At the HSE06 hybrid DFT level, In$_4$AsPO$_{10}$ in P1 (remark: doubtful: it includes the strain energy of another functional's geometry) shows a mixing enthalpy with respect to P$\bar{1}$ In$_2$PO$_5$ and P$\bar{1}$ In$_2$AsO$_5$ of 3.724 meV/atom.